Calculated properties

| Compound | System | Theory | Remark | Result |
|---|---|---|---|---|
| hydroxylated α-cristobalite SiO₂(101) (single silanols, 4.9 OH/nm²) | C atom (in a molecule with no bond to the surface; bonded to 3 H and C; C-C 1.51 Å; one of 3 alike) of intact adsorbed Hf(NEtMe)4, coverage 0.61 per nm² | HSE06 ΔSCF on r2SCAN+rVV10 geometries | not checked against measurements; at best metastable, as a reacted form is lower | C 1s core-level shift vs. C bound to 3 H and another C in gas-phase TEMAH -0.23 eV |
| hydroxylated (1̄11) surface of monoclinic HfO₂ with 2.3 terminal and 2.3 bridging OH groups per nm² | C atom (bonded to 2 C and F) of intact adsorbed hexafluorobutadiene, coverage 0.76 per nm² | PBEsol ΔSCF on r2SCAN+rVV10 geometries | not checked against measurements; a bond of the surface opens | core-level C 1s binding-energy shift (relative to C bonded to 2 C and F in gaseous C4F6) -1.91 eV |
| (2×2)-O_hcp/Ru(0001) at θ_O = 0.25 | C atom (bonded to 3 H and N; C-N 1.40 Å; one of 3 alike) of intact adsorbed Al(NMe2)3, coverage 0.99 per nm² | PBEsol ΔSCF on r2SCAN+rVV10 geometries | not checked against measurements | core-level C 1s binding-energy shift (relative to C bonded to 3 H and N in gaseous Al(NMe2)3, after adding the adsorbate-free surface's work function) -0.77 eV |
| Si(100)-(2×1), with one H on each dimer atom | C atom (in C2H4O2; bonded to 3 H and C) of reacted acetic acid (inserted into a surface Si-Si bond), coverage 0.85 per nm² | HSE06 ΔSCF on r2SCAN+rVV10 geometries | not checked against measurements; other products may be lower | ΔBE(C 1s) vs. C bonded to 3 H and C in AcOH(g) -1.92 eV |
| p(2×1)-O/Mo(110) (0.5 ML, threefold hollow) | C atom (bonded to 3 H and C) of intact adsorbed RuCpEt(CO)2, coverage 0.89 per nm² | PBEsol ΔSCF on r2SCAN+rVV10 geometries | not checked against measurements | core-level C 1s binding-energy shift (relative to C bonded to 3 H and C in gaseous RuCpEt(CO)2, after adding the adsorbate-free surface's work function) -0.70 eV |